formula	space group	method	remark	excess enthalpy over a mechanical mixture of Immm Pd3Cd4 and Immm Ni3Cd4 [meV per atom]
Ni2PdCd4	I4/mmm	PBEsol	doubtful: the cell and its end members may not have kept one structure	4.115